Simulation summary

Formula & Space group & System & measured & Method & Remark & Result \\
\hline
HfRhGe(10-10) surface & #189 & 11.3 Å film & - & DFT-r2SCAN & - & work function 3.98 eV \\
PtTe2 & #186 & freestanding sheet, 4 layers & - & r2SCAN+rVV10 & - & density of states within about 0.2 eV of the Fermi level 0.280 states/eV per atom \\
ZrSiS & P4/nmm & Zn substituting for Si, 1 in 8 & - & DFT-r2SCAN & - & lattice constant a 3.547 Å; lattice constant c 8.163 Å; mean distance from the doped site to its 8 nearest neighbours 2.674 Å; change in volume per atom 0.103 % \\
AgBiSnS4 & #74 & Si-on-Sn substitution, 1 in 4 & - & GW (G0W0 from r2SCAN) & - & calculated widest gap near the Fermi level 0.787 eV; calculated gap between filled and empty levels 0.787 eV \\
MgZr3Pt2PdIn2 & #8 & neutral In on the Zr site (13-fold site), 27-atom cell & - & DFT-r2SCAN & - & density of states within about 0.4 eV of the Fermi level 0.471 states/eV per atom \\
YNbSn & #129 & neutral Sn vacancy, 24-atom cell, from the pure elements & - & DFT-HSE06 & doubtful: it includes the strain energy of another functional's geometry & defect formation energy 4.03 eV \\
rock salt HfN & - & - & band gap 0 eV (a metal, no gap) & DFT-r2SCAN & - & calculated band gap 0.00 eV \\
Ba5Ga5Si & P-6m2 & neutral Si-on-Ga antisite (4-fold site), 33-atom cell, from the pure elements & - & DFT-HSE06 & doubtful: it includes the strain energy of another functional's geometry & defect formation energy 0.23 eV \\
Sr4Au5Ge3 & #8 & Zn-on-Au substitution (site 4 of 5), 1 in 15 & - & DFT-PBEsol & - & density of states within about 0.4 eV of the Fermi level 0.345 states/eV per atom \\
Zr3Te2Se & #63 & - & - & HISS+SOC & - & density of states within about 0.4 eV of the Fermi level 0.306 states/eV per atom; energy of mixing from ZrTe and ZrSe in the P63/mmc structure 39.79 meV/atom \\
Ga6AlAs6Sb & #160 & neutral As vacancy (site 5 of 6), 42-atom cell, from the pure elements & - & OFR2 & doubtful: it includes the strain energy of another functional's geometry & defect formation energy 3.48 eV \\
HfMoGe(100) surface & #62 & 7.0 Å film & - & DFT-r2SCAN & - & density of states within about 0.2 eV of the Fermi level 0.716 states/eV per atom \\
alpha-FeSi2 & - & - & - & AM05 & - & density of states within about 0.4 eV of the Fermi level 0.418 states/eV per atom \\
ScTiIrNi(110) surface & #216 & 8.8 Å film & - & DFT-PBEsol & - & density of states within about 0.2 eV of the Fermi level 0.822 states/eV per atom \\
Pt3Ti2NiAl9 & #146 & - & - & WC & doubtful: it includes the strain energy of another functional's geometry & energy of mixing from PtNiAl3 and PtTiAl3 in the P3m1 structure 54.35 meV/atom \\
ordered Hf0.5Ti1.5AlC & #156 & Nb-on-Ti substitution (site 3 of 3), 1 in 12 & - & MACE-MPA-0 (machine-learned potential) & - & substitution energy 0.35 eV \\